Calculated properties

crystal & space group & case & method & remark & result & lab value \\
\hline
CuI & Pnma, #62 & hydrogen interstitial ($\mathrm{H_{i}}$) & r2SCAN, against HSE06's band edges & - & depth of the donor charge transition level from the CBM 2.21 eV; acceptor ionization energy 1.28 eV; ionization energy of the deepest defect level, measured from the nearer band edge 1.28 eV; formation energy of H_i⁺ at the VBM 1.25 eV & - \\
EuAg16Hg7Ge8Te16Se16 & P2 & - & r2SCAN+rVV10 & - & average volume per atom 28.6 A^3/atom & - \\
beta-brass (CuZn) & Pm-3m & (110) surface & RPBE & relaxed again to a volume 9% larger than its try's & E$_{ad}$ of S using RPBE -1.02 eV & - \\
NbSiSb & P4/nmm, #129 & - & vdW-DF-cx & - & total magnetic moment per atom 0.00 μ_B/atom & - \\
LuBiMg$_2$O$_6$ & P$\bar{1}$, #2 & - & HSE06 & - & calculated band gap E$_g$ 3.20 eV & - \\
Fe$_2$Co$_3$NiCuTe & R$\bar{3}$m, #166 & (0001) face, slab: large & RPBE & - & E$_{ad}$ of H using RPBE 0.66 eV; CO adsorption energy (RPBE) -0.01 eV; energy of adsorption of H minus that of CO using the Hammer–Hansen–Nørskov revised PBE (RPBE) functional 0.67 eV & - \\
LaOF & Pnma, #62 & - & r²SCAN & - & crystal density 6.50 g/cm3; energy relative to competing phases 36 meV atom⁻¹; cohesive energy E$_c$ 6.67 eV atom⁻¹ & LaOF (CaF2 type, Fm-3m): density = 6 g/cm³ (X-ray density from lattice constants, X-ray diffraction) \\
Ba$_2$DyTaO$_6$ & I4/m, #87 & - & DD-RSH-CAM & 4f levels left out & calculated difference between the lowest direct and fundamental band gaps (E$_{dir}$ − E$_g$) in DD-RSH-CAM 0.00 eV & - \\
Tl$_2$Nb$_2$O$_7$ & Fd$\bar{3}$m, #227 & - & r2SCAN+rVV10 & - & average volume per atom 13.5 A^3/atom & - \\
PaCo$_4$B & P6/mmm, #191 & - & r²SCAN & the magnetic order is undecided & largest atomic magnetic moment 1.62 Bohr magnetons; magnetic polarization J 0.39 T; abs((N_↑ − N_↓)/(N_↑ + N_↓)) at E$_F$ 58 % & - \\
Hf$_2$ZrTi$_2$Os$_5$Ir$_5$Al$_5$ & C2, #5 & (10$\bar{2}$) face & r²SCAN & - & surface energy 2.71 J/m^2 & - \\
6H-GaAs & P6$_3$mc, #186 & (11$\bar{2}$0) face & r²SCAN & - & surface energy 0.68 J/m^2 & GaAs (F-43m): surface energy = 0.76 J/m² ((110) face, fracture surface energy) \\
CoCuBe2 & P4/mmm & - & r²SCAN & - & crystal density 6.43 g/cm3; energy relative to competing phases 7 meV atom⁻¹; cohesive energy E$_c$ 4.24 eV atom⁻¹; Fermi-level density of states 0.31 per eV per atom & - \\
RbAgZrTe$_2$S & P2$_1$/m, #11 & - & r²SCAN & - & ΔH$_f$ -1.16 eV atom⁻¹ & - \\
Hf6Ta3Sn4C6 & R-3m & - & r²SCAN & - & average volume per atom 15.7 A^3/atom & - \\
ThTe$_4$ & P4/nbm, #125 & temperature: 300, doping: 20 & r2SCAN with spin-orbit coupling & - & electron m*$_{cond}$ at n = 10²⁰ cm⁻³ and 300 K 0.66 m₀; power factor S²σ at optimal electron doping at 300 K for a relaxation time of 10 fs 51.0 μW/(cm K²); best-axis power factor S²σ at optimal electron doping at 300 K for a relaxation time of 10 fs 75.0 μW/(cm K²); conductivity effective mass at a hole concentration of 10²⁰ cm⁻³ and 300 K 0.94 m₀; maximum p-type power factor at 300 K (τ = 10 fs) 4.3 μW/(cm K²); (S²σ)_max for hole doping along the highest-PF axis (CRTA, τ = 10 fs, T = 300 K) 5.6 μW/(cm K²) & - \\
Rh$_3$Bi$_{14}$ & Fddd, #70 & (111) face & RPBE & - & E$_{ad}$ of C using RPBE 3.31 eV & - \\
Pb2Sc9N6S2 & P-3m1 & - & r²SCAN & - & crystal density 5.67 g/cm3; energy relative to competing phases 51 meV atom⁻¹; cohesive energy E$_c$ 5.86 eV atom⁻¹; Fermi-level density of states 0.21 per eV per atom & - \\
Pd6PtAu2Hg9 & Cmmm & (010) surface & r²SCAN & - & work function φ 4.56 eV & - \\
Ca$_3$InTe$_4$ & Pm$\bar{3}$m, #221 & - & r²SCAN & - & ΔH$_f$ -1.52 eV atom⁻¹ & - \\
AgMg8Cd7Te16 & P1 & - & r²SCAN & - & bulk modulus 38 GPa & - \\
AgGa$_7$Ti$_8$O$_{28}$ & P1, #1 & - & HSE06 & - & calculated band gap E$_g$ 2.33 eV & - \\
Li$_2$PbHgTe$_4$ & I$\bar{4}$2m, #121 & - & r2SCANh & - & total magnetic moment per atom 0.00 μ_B/atom & - \\
Ti$_2$Ir$_2$PtZn & C2/m, #12 & (100) face & r²SCAN & - & surface energy 2.25 J/m^2 & - \\
ZrFe4Si2 & Pnnm & (201) surface & r²SCAN & - & work function φ 4.26 eV & - \\
Ni$_3$ZnC & Pm$\bar{3}$m, #221 & (310) face, no spin & r²SCAN & - & work function φ 4.89 eV & - \\
ScP$_5$O$_{14}$ & Pnma, #62 & - & r²SCAN & - & elastic shear modulus 34 GPa; Young's modulus 87 GPa & - \\
Sn$_3$Ge$_5$O$_{12}$ & R$\bar{3}$, #148 & nitrogen substitutional on oxygen ($\mathrm{N_{O}}$) & r2SCAN+rVV10, against HSE06's band edges & - & acceptor ionization energy 0.90 eV; depth of the deepest nitrogen defect level 0.90 eV & - \\
Na2MgCl4 & Pbam & - & r2SCAN+rVV10 & - & total magnetic moment per atom 0.00 μ_B/atom & - \\
NaBi$_{12}$AlTe$_{21}$ & P3, #143 & - & r2SCAN+rVV10 & - & energy relative to competing phases 62 meV atom⁻¹; Fermi-level density of states 0.48 per eV per atom & - \\
CuAl$_3$ & P4/mmm, #123 & - & r²SCAN & - & ΔH$_f$ -0.10 eV atom⁻¹ & - \\
UB2O6 & C2/c & - & HSE06 & - & calculated lowest direct bandgap 4.77 eV & - \\